{"compound": "SiO2 on Si3N4", "system": "Si dangling bond (backed by two N and one O) (charge 0; spin moment 1 μB; 0.7 Å into the amorphous Si3N4 from the interface; nearest its centre are Si at 0.0 Å, O at 1.6 Å and N at 1.7 Å) in a stack", "method": "PBEsol on HSE06 geometries", "remark": "atoms' shifts narrowly missed their lab check; one small model of the interface", "initial-state shift in the 1s binding energy of one nitrogen atom caused by the defect centered 3.5 Å away [eV]": 0.01, "initial-state shift in the 1s binding energy of one oxygen atom caused by the defect centered 3.7 Å away [eV]": 0.01, "initial-state shift in the 2p binding energy of one silicon atom caused by the defect centered 3.7 Å away [eV]": 0.00}
{"compound": "amorphous HfO2 between TiN(001) electrodes with 5.2 more O per nm²", "system": "N vacancy (in the electrode's outer plane; nearest its centre are O at 0.1 Å, Ti at 2.2 Å and Ti at 2.2 Å) in a stack", "method": "PBEsol on r²SCAN geometries", "remark": "atoms' shifts narrowly missed their lab check; one small model of the interface; the stack has a lower, rebuilt form; atoms move off their sites", "defect-induced N 1s core-level binding energy shift (initial-state approximation, single atom at 3.0 Å from the defect centre, higher-valued of 2 groups there) [eV]": 0.17, "initial-state shift in the 1s binding energy of one oxygen atom caused by the defect centered 3.0 Å away [eV]": 0.15, "initial-state shift in the 4f binding energy of one hafnium atom caused by the defect centered 3.0 Å away [eV]": 0.00}